First-principles data

r²SCAN predicts that P_{Si}–Mg_{Si} in 4H-SiC (#186) (polytype 4H, defect charge +1, local symmetry C1) has a bond length P-C (the shortest at the defect) of 1.742 Å and a net spin moment of 2 μB.